First-principles data

ordered GeTe0.5S0.5Se, 2D sheet / SevenNet-l3i5 (machine-learned potential) / mixing enthalpy ΔH_mix with respect to GeSSe and GeTeSe in the same 2D structure: 4.107 meV atom⁻¹